An interstitial C atom (Cᵢ) in monoclinic HfO₂ in P2₁/c, monoclinic (charge +1, spin 1/2, about C1 symmetry, nucleus: O with 1 C at 1.41 Å and 3 Hf at 2.16 to 2.32 Å, 1.41 Å from the atom with the most spin) was studied in PBEsol on HSE06 geometries, where its isotropic ¹⁷O hyperfine constant A_iso equals -6.63 MHz, its axial component of the ¹⁷O hyperfine tensor, (A∥ − A_iso)/2 equals -14.5 MHz, its ¹⁷O quadrupole coupling constant equals -6.26 MHz and its spin density integrated over the atom's Voronoi cell equals 0.092 electrons. Within DD-PBE0 on HSE06 geometries, a vacancy–Hf defect pair (v_O–Hf_Si) in low quartz (O₂Si) (charge -1, spin 1/2, about C1 symmetry, nucleus: O with 2 Si at 1.59 to 1.68 Å, 3.87 Å from the atom with the most spin) (remark: a lower, rearranged state exists) is found to have an isotropic ¹⁷O hyperfine constant A_iso of -8.30 MHz, an axial component of the ¹⁷O hyperfine tensor, (A∥ − A_iso)/2 of -2.53 MHz, a ¹⁷O quadrupole coupling constant of -4.96 MHz and a spin density integrated over the atom's Voronoi cell of 0.022 electrons. Within HSE06, a missing Al atom (v_Al) in θ-Al₂O₃ (charge +2, spin 3/2, on the Al site with 4 O at a mean 1.77 Å, about C1 symmetry, nucleus: O with 3 Al at 1.80 to 1.96 Å, 2.98 Å from the atom with the most spin) (remark: a lower, rearranged state exists; the state is in doubt; the ground state is unsure) is found to have an isotropic ¹⁷O hyperfine constant A_iso of -14.3 MHz, an axial component of the ¹⁷O hyperfine tensor, (A∥ − A_iso)/2 of -27.6 MHz, a ¹⁷O quadrupole coupling constant of -7.15 MHz, a η_EFG of 0.41, a spin density integrated over the atom's Voronoi cell of 0.504 electrons and a Ns↑ − Ns↓ in the atom's PAW sphere of 0.009 electrons. Within PBEsol on HSE06 geometries, Y replacing Ti (Y_Ti) in anatase O₂Ti in I4₁/amd, tetragonal (charge +1, spin 1, about D2d symmetry, nucleus: O with 2 Ti at 2.13 to 2.14 Å and 1 Y at 2.33 Å, with the most spin, mean of 2 alike) (remark: a lower, rearranged state exists) is found to have an isotropic ¹⁷O hyperfine constant A_iso of -13.1 MHz, an axial component of the ¹⁷O hyperfine tensor, (A∥ − A_iso)/2 of -51.8 MHz, a ¹⁷O quadrupole coupling constant of -11.0 MHz and a spin density integrated over the atom's Voronoi cell of 0.719 electrons. Within HSE06, Cu on Hf's site in HfZrO4 in Pc (polar orthorhombic phase, Hf and Zr in alternate (001) planes, charge 0, spin 3/2, about C1 symmetry, nucleus: O with 1 Cu at 1.96 Å and 2 Zr at 2.03 to 2.15 Å, 1.96 Å from the atom with the most spin) (remark: a lower, rearranged state exists) is found to have an isotropic ¹⁷O hyperfine constant A_iso of -19.5 MHz, an axial component of the ¹⁷O hyperfine tensor, (A∥ − A_iso)/2 of -12.0 MHz, a ¹⁷O quadrupole coupling constant of -5.23 MHz, a η_EFG of 0.43, a spin density integrated over the atom's Voronoi cell of 0.214 electrons and a Ns↑ − Ns↓ in the atom's PAW sphere of 0.008 electrons. An interstitial N atom (Nᵢ) in baddeleyite (O₂Zr) (charge -2, spin 1/2, about C1 symmetry, nucleus: O with 3 Zr at 2.04 to 2.15 Å, 2.51 Å from the atom with the most spin) was studied in r²SCAN on HSE06 geometries (remark: this charge is never the stable one; in a test radical the isotropic part was over 25% off the all-electron value), where its isotropic ¹⁷O hyperfine constant A_iso equals -14.6 MHz and its axial component of the ¹⁷O hyperfine tensor, (A∥ − A_iso)/2 equals -7.91 MHz.